Computed values

Formula	Symmetry	Case	Functional	Remark	E_surf [J/m²]	measured
PPdSr	P213	(001)-oriented surface, 9.5 Å thick film	r2SCAN	-	1.00	-
C6TiZr5	C2/m	(100)-oriented surface, 20.8 Å thick film	r2SCAN	-	1.61	-
BaBiK	P63/mmc	(10-10)-oriented surface, 10.5 Å thick film	vdW-DF2	doubtful: it includes the strain energy of another functional's geometry	0.66	-
K3Sb2	C2/c	(110)-oriented surface, 6.4 Å thick film	HSE06	doubtful: it includes the strain energy of another functional's geometry	0.12	-
CsCuF3	P4/mbm	(100)-oriented surface, 12.9 Å thick film	PBEsol	doubtful	0.23	-
InP	-	(110)-oriented surface, 6.2 Å thick film	HSE06	-	0.73	surface energy = 0.86 J/m² ((110) face, fracture surface energy)
CaMg2S3	P-3m1	(10-10) surface, 9.8 Å film	LDA	doubtful: it includes the strain energy of another functional's geometry	1.38	-
AgC2Li	P-6m2	(11-20)-oriented surface, 9.4 Å thick film	PBEsol	-	0.29	-
In2AlPSb2	I-4m2	(100) surface, 4.4 Å film	r²SCAN+D4	-	0.55	-
Au3V	P4/nmm	(100)-oriented surface, 9.3 Å thick film	r²SCAN+SOC	doubtful: it includes the strain energy of another functional's geometry	1.25	-
NbNi2	I4/mmm	(001)-oriented surface, 3.9 Å thick film	WC	doubtful: it includes the strain energy of another functional's geometry	2.71	-
PbSn2S2Se	Cmc21	(100) surface, 11.3 Å film	PBEsol	doubtful: the k-mesh, or the interpolation on it, may be too coarse	0.15	-
Ag2SrZn2	P4/nmm	(100)-oriented surface, 4.5 Å thick film	optB88-vdW	doubtful: it includes the strain energy of another functional's geometry	0.79	-
MgTe3Zn2	I-4m2	(100)-oriented surface, 6.5 Å thick film	PBEsol	-	0.36	-
BaPtSr	F-43m	(110)-oriented surface, 5.3 Å thick film	r²SCAN+SOC	doubtful: it includes the strain energy of another functional's geometry	0.49	-
H6MnNaRb2	P-3m1	(11-20)-oriented surface, 8.9 Å thick film	MACE-MPA-0+D3(BJ) (machine-learned potential)	-	0.34	-
YbPb3	Pm-3m	(111) surface, 5.6 Å film	HSE06	doubtful: it includes the strain energy of another functional's geometry	0.46	-
AlAuS2	R-3m	(11-20)-oriented surface, 12.3 Å thick film	optB88-vdW	doubtful: it includes the strain energy of another functional's geometry	0.70	-
PbTe2	Pnnm	(001) surface, 11.8 Å film	PET-OMat-S (machine-learned potential)	-	0.23	-
GeO2	Pna21	(010)-oriented surface, 7.2 Å thick film	r²SCAN+rVV10	-	1.72	-
BaMg2AgGa	I4mm	(100) surface, 4.7 Å film	MACE-MPA-0 (machine-learned potential)	-	0.60	-
AuCsH3	I4/mmm	(100)-oriented surface, 6.2 Å thick film	PBEsol	-	0.15	-
Ca2RuSi2	C2/m	(001)-oriented surface, 8.8 Å thick film	r2SCAN	-	0.97	-
O4TiV	Pmma	(100)-oriented surface, 3.8 Å thick film	r2SCAN	-	0.57	-